Computed values

Q: What does DFT-r2SCAN give for LaCu in No. 63?
A: The resistivity times mean free path along worst axis is 22.3 ×10⁻¹⁶ Ω m² and the spin polarisation of current is 1 %.

Q: What does DFT-r2SCAN give for Tm4B3C4 in P-1?
A: The resistivity times mean free path along worst axis is 88.4 ×10⁻¹⁶ Ω m².

Q: What does DFT-r2SCAN give for V₄Ru₅Ge in No. 123?
A: The resistivity times mean free path along worst axis is 29.0 ×10⁻¹⁶ Ω m² and the spin polarisation of current is 29 %.

Q: What does DFT-r2SCAN give for YPd₄AuAl₂ in No. 139?
A: The resistivity times mean free path along worst axis is 43.0 ×10⁻¹⁶ Ω m².

Task: estimate the DFT-r2SCAN result for Ba₄Sr₃Ca₂ in No. 12.
Answer: resistivity times mean free path along worst axis 80.8 ×10⁻¹⁶ Ω m²

Q: What does DFT-r2SCAN give for Pt₄Cu₃Al in No. 139?
A: The resistivity times mean free path along worst axis is 12.1 ×10⁻¹⁶ Ω m².

Task: estimate the DFT-r2SCAN result for Yb3GeO in Pnma.
Answer: resistivity times mean free path along worst axis 140 ×10⁻¹⁶ Ω m²

Q: What does DFT-r2SCAN give for WPd₁₂Al₃ in No. 123?
A: The resistivity times mean free path along worst axis is 44.7 ×10⁻¹⁶ Ω m².

Q: What does r2SCAN+rVV10 give for Ni₂FeTe₆ in No. 12?
A: The resistivity times mean free path along worst axis is 39.2 ×10⁻¹⁶ Ω m².

Q: What does DFT-r2SCAN give for Y₂ScMg in No. 123?
A: The resistivity times mean free path along worst axis is 32.0 ×10⁻¹⁶ Ω m² and the spin polarisation of current is 13 %.

Task: estimate the DFT-r2SCAN result for Mo₂Co in No. 140.
Answer: resistivity times mean free path along worst axis 12.7 ×10⁻¹⁶ Ω m²

Task: estimate the DFT-r2SCAN result for ScZr₃C₂Te₂ in No. 156.
Answer: resistivity times mean free path along worst axis 54.5 ×10⁻¹⁶ Ω m²

Q: What does DFT-r2SCAN give for MgAgGa2 in P4/mmm?
A: The resistivity times mean free path along worst axis is 9.64 ×10⁻¹⁶ Ω m².

Task: estimate the DFT-r2SCAN result for Mg₄IrIn in No. 15.
Answer: resistivity times mean free path along worst axis 27.1 ×10⁻¹⁶ Ω m²

Q: What does DFT-r2SCAN give for MgZr₄ in No. 87?
A: The resistivity times mean free path along worst axis is 18.7 ×10⁻¹⁶ Ω m² and the spin polarisation of current is -1 %.

Task: estimate the DFT-r2SCAN result for Mg₆RhAu₅ in No. 65.
Answer: resistivity times mean free path along worst axis 11.0 ×10⁻¹⁶ Ω m²

Q: What does DFT-r2SCAN give for Ca₂Cu₁₅Ag₂ in No. 166?
A: The resistivity times mean free path along worst axis is 13.9 ×10⁻¹⁶ Ω m².

Task: estimate the DFT-r2SCAN result for SrYZn2 in P4/mmm.
Answer: resistivity times mean free path along worst axis 47.0 ×10⁻¹⁶ Ω m²

Task: estimate the r2SCAN+rVV10 result for La₄SnP₂ in No. 122.
Answer: resistivity times mean free path along worst axis 39.9 ×10⁻¹⁶ Ω m² and spin polarisation of current -13 %

Task: estimate the DFT-r2SCAN result for Ba₂LaMg₉ in No. 166.
Answer: resistivity times mean free path along worst axis 22.5 ×10⁻¹⁶ Ω m²

Q: What does DFT-r2SCAN give for Sr₅PtAg₂ in No. 15?
A: The resistivity times mean free path along worst axis is 43.6 ×10⁻¹⁶ Ω m².

Q: What does DFT-r2SCAN give for V₅Al in No. 65?
A: The resistivity times mean free path along worst axis is 39.3 ×10⁻¹⁶ Ω m².

Task: estimate the DFT-r2SCAN result for Ba4Zn in I4/mmm.
Answer: resistivity times mean free path along worst axis 68.0 ×10⁻¹⁶ Ω m²

Q: What does DFT-r2SCAN give for CaYNi₂Al₄ in No. 38?
A: The resistivity times mean free path along worst axis is 19.4 ×10⁻¹⁶ Ω m².

Q: What does r2SCAN+rVV10 give for La4PtTe3 in Cmmm?
A: The resistivity times mean free path along worst axis is 65.6 ×10⁻¹⁶ Ω m².

Task: estimate the DFT-r2SCAN result for Sc₆ZnIn in No. 123.
Answer: resistivity times mean free path along worst axis 27.2 ×10⁻¹⁶ Ω m² and spin polarisation of current 21 %

Q: What does DFT-r2SCAN give for Pd₃Pt₄In in No. 12?
A: The resistivity times mean free path along worst axis is 11.1 ×10⁻¹⁶ Ω m².

Task: estimate the DFT-r2SCAN result for Ba2Al3Si2 in C2/m.
Answer: resistivity times mean free path along worst axis 47.2 ×10⁻¹⁶ Ω m²

Task: estimate the DFT-r2SCAN result for Pd₅Bi₂ in No. 66.
Answer: resistivity times mean free path along worst axis 23.6 ×10⁻¹⁶ Ω m²

Task: estimate the DFT-r2SCAN result for Zr₂Ta₃Ru in No. 194.
Answer: resistivity times mean free path along worst axis 25.1 ×10⁻¹⁶ Ω m²

Task: estimate the DFT-r2SCAN result for HfCu₆Ga₆ in No. 71.
Answer: resistivity times mean free path along worst axis 17.3 ×10⁻¹⁶ Ω m²

Q: What does DFT-r2SCAN give for Pd₂Pt₂Sn in No. 12?
A: The resistivity times mean free path along worst axis is 10.9 ×10⁻¹⁶ Ω m².